Simulation summary

Ni3C (P6322) (+2.25% biaxial strain in the (10-10) plane, other dimensions held) was studied in r²SCAN, where its theoretical bandgap energy equals 0.00 eV.
Within DFT-LDA, Zr2MoC2 (P-6m2) is found to have a D(E) averaged from about 0.2 eV below to about 0.2 eV above EF of 0.389 states/eV per atom.